formula; system; method; remark; ²⁹Si Fermi contact term [MHz]; anisotropic ²⁹Si hyperfine constant b (A∥ = a + 2b) [MHz]
Si; complex formed by a substitutional gold impurity and a substitutional tin impurity, charge 0, spin 1/2, about Cs symmetry, nucleus: Si with 4 Si at 2.36 to 2.37 Å, 3.82 Å from the atom with the most spin, mean of 2 alike; HSE06; the isotropic part lacks core polarization; -12.3; -2.60